Calculated properties

InSnSb (I4mm) by PET-OMat-S (machine-learned potential) => lowest optical-branch frequency at the BZ center (negative for an imaginary mode) 51.29 cm-1
trigonal GeGaPSe (No. 156) by rev-vdW-DF2 => modulus of rigidity (Hill average) 22.81 GPa, VRH-averaged elastic modulus E 55.66 GPa, single-crystal elastic constant C11 115.9 GPa, single-crystal elastic constant C12 24.69 GPa, single-crystal elastic constant C13 16.12 GPa